formula  symmetry  method  result
ordered Sn0.5Ge0.5O2  Cmmm  the RPA on formation and cohesion (on r²SCAN's orbitals)  cohesive energy by the RPA 4.69 eV per atom
Ag5Zn4Al  P4/mmm  the RPA on formation and cohesion (on r²SCAN's orbitals)  cohesive energy by the RPA 2.19 eV per atom; formation energy by the RPA -0.06 eV per atom
Li2PtIn8  P4/mmm  the RPA on formation and cohesion (on r²SCAN's orbitals)  cohesive energy by the RPA 2.81 eV per atom
PtBe4Al  F-43m  the RPA on formation and cohesion (on r²SCAN's orbitals)  cohesive energy by the RPA 4.04 eV per atom; formation energy by the RPA -0.444 eV per atom